| Compound | Case | Functional | Remark | Result |
|---|---|---|---|---|
| OH-terminated amorphous HfO2 (6.7 OH nm⁻²) | reaction CoCp(CO)2 → Co(C5H5)(CO)* + CO (CoCp(CO)2 = dicarbonyl(cyclopentadienyl)cobalt), 1.19 nm² slab cell, gas phase at 10 Pa | transition-state theory on optB88-vdW//r2SCAN+rVV10 | r2SCAN+rVV10 missed its lab check on sticking probabilities; a higher saddle may lie on the way; one patch of a glass that a learned potential made; other bonds change too; the saddle may be that of another motion | Arrhenius E_a of the reaction from the adsorbed state at 250 °C 1.56 eV; decadic logarithm of the rate coefficient in s⁻¹ for reaction out of the adsorbed state at 250 °C -1.9; log10 of the reverse rate constant in s⁻¹ at 250 °C 7.9; log10 γ (γ = reaction probability per collision) at 250 °C -10.9 |
| native oxide of molybdenum, modeled as amorphous MoO3 with 4.1 OH per nm² | reaction C2H5O* + H2O → EtOH + OH* at a full inhibitor layer of ethanol (bound by EtOH + OH* → C2H5O* + H2O; 3.4 per nm²), 1.46 nm² slab cell, gas phase at 10 Pa | transition-state theory on rev-vdW-DF2//r2SCAN+rVV10 | r2SCAN+rVV10 missed its lab check on layers' densities and losses; one patch of a glass that a learned potential made | Arrhenius E_a of the reaction from the adsorbed state at 250 °C 0.58 eV; decadic logarithm of the rate coefficient in s⁻¹ for reaction out of the adsorbed state at 250 °C 6.6; log10 γ (γ = reaction probability per collision) at 250 °C -7.4 |
| OH-terminated amorphous SiO2 (4.1 OH nm⁻²) | reaction O-H* + HfCl4 → O-HfCl3* + HCl at a full inhibitor layer of (dimethylamino)dimethyl(3,3,3-trifluoropropyl)silane (bound by SiMe2(C2H4CF3)(NMe2) + H* → SiC5H10F3* + C2H7N; 2.1 per nm²), 1.45 nm² slab cell, gas phase at 10 Pa | transition-state theory on HSE06-D3(BJ)//r2SCAN+rVV10 | not checked against measurements; one patch of a glass that a learned potential made; the slab has a lower form; with estimated vibrations | Arrhenius E_a of the reaction from the adsorbed state at 250 °C 0.90 eV; decadic logarithm of the rate coefficient in s⁻¹ for reaction out of the adsorbed state at 250 °C 4.4; log10 of the reverse rate constant in s⁻¹ at 250 °C 10.9; log10 γ (γ = reaction probability per collision) at 250 °C -6.9 |
| TiN (100), bare | reaction C6H5S* + H2 → PhSH + H* at a full inhibitor layer of benzenethiol (bound by PhSH → C6H5S* + ½ H2; 2.8 per nm²), 1.78 nm² slab cell, gas phase at 10 Pa | transition-state theory on r2SCAN+rVV10 | this method missed its lab check on layers' densities and losses | Arrhenius E_a of the reaction from the adsorbed state at 250 °C 0.91 eV; log10 of the frequency factor for reaction of the adsorbed molecule in s⁻¹ at 250 °C 12.7; decadic logarithm of the rate coefficient in s⁻¹ for reaction out of the adsorbed state at 250 °C 3.9; log10 of the reverse rate constant in s⁻¹ at 250 °C 12.3; log10 γ (γ = reaction probability per collision) at 250 °C -18.6 |
| bare W(110) | reaction Mo(C6H6)2 → C12H11Mo* + H* (by C-H scission) at a full inhibitor layer of aniline (bound by aniline → C6H6N* + ½ H2; 2.7 per nm²), 1.48 nm² cell, gas at 10 Pa | transition-state theory on optB88-vdW//r2SCAN+rVV10 | not checked against measurements; the inhibitors move aside, over an unknown barrier; with estimated vibrations | Arrhenius E_a of the reaction from the adsorbed state at 250 °C 1.16 eV; decadic logarithm of the rate coefficient in s⁻¹ for reaction out of the adsorbed state at 250 °C 0.8; log10 of the reverse rate constant in s⁻¹ at 250 °C 5.0 |
| bare (100) face of copper | reaction HfCp(NMe2)3 → C11H22HfN3* + H* (by C-H scission; HfCp(NMe2)3 = (cyclopentadienyl)tris(dimethylamido)hafnium), 1.01 nm² slab cell, gas phase at 10 Pa | transition-state theory on rev-vdW-DF2//r2SCAN+rVV10 | this method missed its lab check on sticking probabilities; crowded by its periodic images; the adsorbed molecule has a nearly broken bond | Arrhenius E_a of the reaction from the adsorbed state at 250 °C 1.10 eV; decadic logarithm of the rate coefficient in s⁻¹ for reaction out of the adsorbed state at 250 °C -0.3 |
| H-terminated Ge(100)-(2×1), one H per surface dimer atom | reaction Ge-H* + RuO4 → Ge-(RuO4·H)*, 1.28 nm² slab cell, gas phase at 10 Pa | transition-state theory on r2SCAN+rVV10 | this method missed its lab check on sticking probabilities; a lower path may exist; an electron probably moves on adsorption; the path was followed in a higher electronic state | Arrhenius E_a of the reaction from the adsorbed state at 250 °C 0.15 eV; log10 of the frequency factor for reaction of the adsorbed molecule in s⁻¹ at 250 °C 12.6; decadic logarithm of the rate coefficient in s⁻¹ for reaction out of the adsorbed state at 250 °C 11.1 |
| bare Ir(111) | reaction [C4H9S]* + HfCl4 → Cl* + [C4H9S]HfCl3 at a full inhibitor layer of butanethiol (bound by BuSH → C4H9S* + ½ H2; 5.7 per nm²), less one molecule per cell,, 1.59 nm² cell, gas at 10 Pa | transition-state theory on optB88-vdW//r2SCAN+rVV10 | not checked against measurements; from a constrained structure, not a true saddle; the top may be a constrained point on the way into the layer; with estimated vibrations | Arrhenius E_a of the reaction from the adsorbed state at 250 °C 1.65 eV; decadic logarithm of the rate coefficient in s⁻¹ for reaction out of the adsorbed state at 250 °C -2.4; log10 γ (γ = reaction probability per collision) at 250 °C -12.4 |
| amorphous Si3N4, surface groups: 4.3 NH2/nm² + 4.3 NH/nm² | reaction CCTBA → Co2(CO)5(C6H10)* + CO (CCTBA = dicobalt hexacarbonyl tert-butylacetylene), 1.16 nm² slab cell, gas phase at 10 Pa | transition-state theory on r2SCAN+rVV10 | this method missed its lab check on sticking probabilities; a lower, reacted state exists; its edge-sharing tetrahedra may be unusually reactive; one patch of a glass that a learned potential made; the adsorbed and transition states count from slightly different forms of the surface; the reference surface relaxed to a lower form; the slab has a lower form | Arrhenius E_a of the reaction from the adsorbed state at 250 °C 1.47 eV; log10 of the frequency factor for reaction of the adsorbed molecule in s⁻¹ at 250 °C 14.6; decadic logarithm of the rate coefficient in s⁻¹ for reaction out of the adsorbed state at 250 °C 0.4 |
| wurtzite CoO(0001) with 5.7 bridging OH per nm² (a model of cobalt's native oxide) | reaction O-H* + MoO2Cl2 → O-MoO2Cl* + HCl at a full inhibitor layer of butylphosphonic acid (bound by BuPO3H2 → PC4H10O3* + H*; 2.8 per nm²), 1.40 nm² cell, gas at 10 Pa | transition-state theory on r2SCAN+rVV10 | not checked against measurements; an unconfirmed saddle; its electronic state is in doubt; with estimated vibrations | Arrhenius E_a of the reaction from the adsorbed state at 400 °C 0.89 eV; log10 of the frequency factor for reaction of the adsorbed molecule in s⁻¹ at 400 °C 13.2; decadic logarithm of the rate coefficient in s⁻¹ for reaction out of the adsorbed state at 400 °C 6.6; log10 γ (γ = reaction probability per collision) at 400 °C -3.8 |
| bare (0001) face of ruthenium | reaction CoCp2 → C10H9Co* + H* (by C-H scission; CoCp2 = bis(cyclopentadienyl)cobalt) at a full inhibitor layer of (dimethylamino)trimethylsilane (bound by SiMe3(NMe2) → SiC5H14N* + ½ H2; 1.9 per nm²), less one molecule per cell,, 1.57 nm² slab cell, gas phase at 10 Pa | transition-state theory on optB88-vdW//r2SCAN+rVV10 | not checked against measurements; an unconfirmed saddle; with estimated vibrations | Arrhenius E_a of the reaction from the adsorbed state at 250 °C 0.29 eV; decadic logarithm of the rate coefficient in s⁻¹ for reaction out of the adsorbed state at 250 °C 10.3; log10 of the reverse rate constant in s⁻¹ at 250 °C 6.8; log10 γ (γ = reaction probability per collision) at 250 °C 0.0 |
| bare (110) face of molybdenum | reaction [C4H9O3P]H* + MoF6 → [C4H9O3P]MoF5* + HF at a full inhibitor layer of butylphosphonic acid (bound by BuPO3H2 → PC4H10O3* + ½ H2; 5.9 per nm²), 1.54 nm² slab cell, gas phase at 10 Pa | transition-state theory on rev-vdW-DF2//r2SCAN+rVV10 | not checked against measurements; each molecule is taken to wait as the bound ion; from a constrained structure, not a true saddle; its electronic state is in doubt; the adsorbed precursor is ionized, so this holds only at about one per cell; with estimated vibrations | Arrhenius E_a of the reaction from the adsorbed state at 400 °C 4.82 eV; decadic logarithm of the rate coefficient in s⁻¹ for reaction out of the adsorbed state at 400 °C -23.8 |
| a-Si2N2O with NH2, OH and NH surface densities of 1.7, 3.4 and 3.4 nm⁻² | reaction O-H* + Ru(PhEt)(Et-chd) → O-Ru(PhEt)(Et-chd·H)* (Ru(PhEt)(Et-chd) = (1-ethyl-1,4-cyclohexadiene)(ethylbenzene)ruthenium), 1.18 nm² slab cell, gas phase at 10 Pa | transition-state theory on r2SCAN+rVV10 | this method missed its lab check on sticking probabilities; a lower path may exist; its edge-sharing tetrahedra may be unusually reactive; one patch of a glass that a learned potential made; the slab has a lower form | Arrhenius E_a of the reaction from the adsorbed state at 250 °C 1.53 eV; log10 of the frequency factor for reaction of the adsorbed molecule in s⁻¹ at 250 °C 12.1; decadic logarithm of the rate coefficient in s⁻¹ for reaction out of the adsorbed state at 250 °C -2.6; log10 of the reverse rate constant in s⁻¹ at 250 °C 4.1; log₁₀ of the forward reaction rate per surface site (s⁻¹) at 250 °C, back reaction ignored -8.4 |
| hydroxylated hexagonal La2O3(0001), with 10.0 OH per nm² | reaction [C6H6N]* + HfCl4 → Cl* + [C6H6N]HfCl3 at a full inhibitor layer of aniline (bound by aniline + OH* → C6H6N* + H2O; 3.3 per nm²), 1.20 nm² cell, gas at 10 Pa | transition-state theory on HSE06-D3(BJ)//r2SCAN+rVV10 | not checked against measurements; from a constrained structure, not a true saddle; the constraint may raise the top; the products lie above the transition state; the slab has a lower form; the surface has many forms, and lower ones may exist; with estimated vibrations | Arrhenius E_a of the reaction from the adsorbed state at 250 °C 0.28 eV; decadic logarithm of the rate coefficient in s⁻¹ for reaction out of the adsorbed state at 250 °C 10.4; log10 γ (γ = reaction probability per collision) at 250 °C -1.3 |
| wurtzite-phase ZnO(0001) hydroxylated to a coverage of 5.6 bridge-bonded OH per nm² | reaction Ru(tmm)(CO)3 → RuC7H6O3* (in which the surface's O-H bond parts; Ru(tmm)(CO)3 = tricarbonyl(trimethylenemethane)ruthenium) at a full inhibitor layer of (dimethylamino)trimethylsilane (bound by SiMe3(NMe2) + H* → SiC3H9* + C2H7N; 2.8 per nm²), less one molecule per cell,, 1.44 nm² slab cell, gas phase at 10 Pa | transition-state theory on HSE06-D3(BJ)//r2SCAN+rVV10 | not checked against measurements; the polar slab has an unscreened field; with estimated vibrations | Arrhenius E_a of the reaction from the adsorbed state at 250 °C 0.57 eV; decadic logarithm of the rate coefficient in s⁻¹ for reaction out of the adsorbed state at 250 °C 6.4; log₁₀ of the forward reaction rate per surface site (s⁻¹) at 250 °C, back reaction ignored 0.2 |
| OH-terminated amorphous InGaZnO4 (6.9 OH nm⁻²) | reaction MoOCl4 → MoOCl3* + Cl*, 1.16 nm² slab cell, gas phase at 10 Pa | transition-state theory on HSE06-D3(BJ)//r2SCAN+rVV10 | r2SCAN+rVV10 missed its lab check on sticking probabilities; a higher saddle may lie on the way; includes a rearrangement of the surface; one patch of a glass that a learned potential made; other bonds change too; the adsorbed molecule has a nearly broken bond; the slab has a lower form | Arrhenius E_a of the reaction from the adsorbed state at 250 °C 0.43 eV; decadic logarithm of the rate coefficient in s⁻¹ for reaction out of the adsorbed state at 250 °C 7.7; log₁₀ of the forward reaction rate per surface site (s⁻¹) at 250 °C, back reaction ignored 4.2 |